DFT results

L10 MnGa by MACE-MPA-0 (machine-learned potential) → volume 13.8 Å³/atom
GaNbC2 [P63mc], +3% biaxial strain in the (11-20) plane by PBEsol → volume 13.7 Å³/atom
rhombohedral ordered Cd₀.₅Hg₀.₅Se₀.₅Te₀.₅ [R3m], at p = 2 GPa by LDA → volume 29.6 Å³/atom
hexagonal CeYCo₆B₄ [P6/mmm] by PBEsol → volume 10.6 Å³/atom